Simulation summary

At the PBEsol level, Ba3W2O9 (R-3c) (sheared by +2.25% between the [1-100] and [0001] axes) (remark: doubtful) shows an effective mass of electrons of 2.54 m0.